At the PBEsol level, the Pr₂Ru₃Ge₅(101) surface (P4/mnc) shows a workfunction of 3.60 eV.

At the HSE06 level, a neutral oxygen monovacancy in Cs₄BeGa₃Ti₃O₁₂(AsO₄) (P1) (oxygen-rich environment) shows an E_form of 2.13 eV.